Simulation summary

r2SCAN with HSE06 band edges + a hydrogenic model with r2SCAN's band mass run on magnesium aluminum oxide spinel, Li at an interstitial site (Li_i), at the chemical-potential limit giving the lowest formation energy, Δμ(Li) = -0.65 eV (elemental reference) (remark: a lower state may be missing; not checked against measurements) finished: formation energy in the 0 charge state with the Fermi level at the valence band maximum = 4.51 eV
PBEsol on HSE06 geometries run on monoclinic HfO2 (P21/c), S on O's site next to Zr on Hf's site, charge -1, spin 1/2, on the O site with 3 Hf at a mean 2.08 Å, about C1 symmetry, nucleus: Hf with 7 O at 2.05 to 2.27 Å, 3.16 Å from the atom with the most spin (remark: hardly checked against measurements for such a metal; the isotropic part lacks core polarization) finished: isotropic hyperfine coupling constant of ¹⁷⁷Hf = -9.10 MHz, ¹⁷⁷Hf dipolar HFC A_dip (A∥ = A_iso + 2A_dip) = 4.02 MHz
HSE06 on r2SCAN geometries run on non-crystalline In-Ga oxide of metal composition In:Ga = 1:5, O atom (bonded to 1 In and 2 Ga; 3.28 Å from the defect) at an O vacancy with two H 4.2 and 7.2 Å away (charge +2; as one H on metal and a hydroxyl; the missing O was bonded to 3 Ga; the metals nearest to the vacant site are Ga at 1.9 Å, Ga at 2.2 Å, Ga at 2.3 Å, Ga at 3.0 Å and Ga at 3.0 Å) (remark: such values missed their lab check; a learned potential made the glass) finished: ¹⁷O C_Q = 5.42 MHz
rev-vdW-DF2 run on subsurface B interstitial in Mo(111), areal boron concentration 1.9 nm⁻², lowest-energy configuration with the atom 2.15–4.3 Å below the surface finished: B vib. freq. (fixed host, min. of 3 modes) = 559 cm^-1, frequency ν of the second stiffest of the three localized B modes with the host held fixed = 563 cm^-1, highest of the three vibrational frequencies of B (host atoms fixed) = 909 cm^-1